Calculated properties

| Formula | System | Method | Remark | Bond strength (BDE, 0 K) [eV] |
|---|---|---|---|---|
| the gas-phase dissociation MoCl3(NCMe) → MoCl2(NCMe) + Cl | NCMe: acetonitrile | CCSD(T)//ωB97X-D3(BJ) | not checked against measurements | 2.96 |
| WCl5(NiPr2) → WCl5 + NiPr2 (gas phase) | - | PBE0-D3(BJ)//ωB97X-D3(BJ) | not checked against measurements | 1.83 |
| gas-phase dissociation SiCl3(hmds) → SiCl2(hmds) + Cl | hmds: bis(trimethylsilyl)amido | B2GP-PLYP-D3(BJ)//ωB97X-D3(BJ) | not checked against measurements | 4.60 |
| gas-phase dissociation SbCl2(OiPr) → SbCl2 + OiPr | - | r2SCAN-D4//ωB97X-D3(BJ) | not checked against measurements | 3.03 |
| the gas-phase dissociation SiF(OMe)3 → Si(OMe)3 + F | - | CCSD(T)//ωB97X-D3(BJ) | not checked against measurements | 7.12 |
| gas-phase dissociation Ni(OH)(dmap) → Ni(OH) + dmap | dmap: 1-dimethylamino-2-propoxo | ωB97M-V//ωB97X-D3(BJ) | not checked against measurements | 4.44 |
| gas-phase NbF5(PH3) fragmenting into NbF4(PH3) and atomic fluorine | - | CCSD(T)//ωB97X-D3(BJ) | not checked against measurements | 5.37 |
| the gas-phase dissociation Ti(NMe2)3(SMe) → Ti(NMe2)3 + SMe | - | B2GP-PLYP-D3(BJ)//ωB97X-D3(BJ) | not checked against measurements | 3.66 |
| gas-phase dissociation Zr(NHMe)(NMe2)3 → Zr(NMe2)3 + NHMe | - | ωB97M-V//ωB97X-D3(BJ) | not checked against measurements | 4.00 |
| gas-phase dissociation Cu(acac)(py) → Cu(acac) + pyridine | acac: acetylacetonato, py: pyridine | PBE0-D3(BJ)//ωB97X-D3(BJ) | not checked against measurements | 1.36 |
| the gas-phase dissociation ZrCl4(NCMe) → ZrCl4 + MeCN | NCMe: acetonitrile | CCSD(T)//ωB97X-D3(BJ) | not checked against measurements | 0.73 |
| gas-phase dissociation PdF(acac) → Pd(acac) + F | acac: acetylacetonato | ωB97M-V//ωB97X-D3(BJ) | not checked against measurements | 3.42 |
| gas-phase dissociation Pd(OH)(dmap) → Pd(OH) + dmap | dmap: 1-dimethylamino-2-propoxo | ωB97M-V//ωB97X-D3(BJ) | not checked against measurements | 2.97 |
| Pt(CO)3 → Pt(CO)2 + CO (gas phase) | - | CCSD(T)//ωB97X-D3(BJ) | not checked against measurements | 0.79 |
| Fe(CO)3(PH3) → Fe(CO)2(PH3) + CO (gas phase) | - | CCSD(T)//ωB97X-D3(BJ) | not checked against measurements; some of this molecule's thresholds have a large triples correction; a ground state's spin is unsure; spin-contaminated | 1.65 |
| the gas-phase dissociation Mo(acac)3 → Mo(acac)2 + acac | acac: acetylacetonato | B2GP-PLYP-D3(BJ)//ωB97X-D3(BJ) | not checked against measurements | 4.24 |